oxygen vacancy with 2 incorporated fluorine atoms near the interface of amorphous La$_2$O$_3$ on amorphous SiO$_2$, 0.5 angstroms inside the La$_2$O$_3$ (amorphous) from interface 1 | HSE06 (remark: one site in one model; not checked against measurements) | binding energy, positive = bound, referenced to 2 separate F interstitial atoms 4.8 Å into the amorphous SiO$_2$, at E$_F$ = E$_{mid}$(a-La$_2$O$_3$): 5.23 eV | binding energy of 2 F atoms relative to separate interstitials 4.8 Å into amorphous SiO$_2$ (positive if bound), Fermi level at the amorphous La$_2$O$_3$ conduction-band edge: 2.72 eV
ligand exchange reaction [Mn(C$_3$H$_4$N$_2$)(H$_2$O)$_5$]²⁺ + C$_3$H$_4$N$_2$ → [Mn(C$_3$H$_4$N$_2$)$_2$(H$_2$O)$_4$]²⁺ + H$_2$O in water, ligand, in any protonation state: imidazole | PBE0-D3(BJ)/SMD//B3LYP-D4 with 12 explicit outer waters (remark: the same calculation in ωB97M-V/SMD missed its lab check; the method's mean absolute error on like measurements is 3.3 log units) | log K for binding at 25 °C: 2.7
Fe_2 on O-terminated TiN(111), O filling every site of the next N layer, lowest-energy structure found, unreacted with the surface | RPBE (remark: the same calculation in r2SCAN+rVV10 missed its lab check; an idealized termination) | E$_b$/n relative to isolated adatoms (positive = attractive): -0.17 eV | energy to remove one atom from the cluster as an isolated adatom: -0.33 eV | energy per atom relative to the bulk metal: 2.13 eV | average binding energy per atom of the supported cluster, free-atom reference (positive = bound): 2.14 eV
gaseous CoCp(C2Me2), name: (2-butyne)(cyclopentadienyl)cobalt | ωB97M-V//ωB97X-D3(BJ) (remark: a ground state's spin is unsure) | spin degeneracy of the electronic ground state: 3